First-principles data

## cubic Fr₂Se [Fm3̄m, #225], (110) slab, t_film = 6.0 Å
HSEsol results
calculated band gap: 2.0 eV

## SrIn4Ga3 [P4/mmm]
DFT-r2SCAN results
density of states within about 0.4 eV of the Fermi level: 0.314 states/eV per atom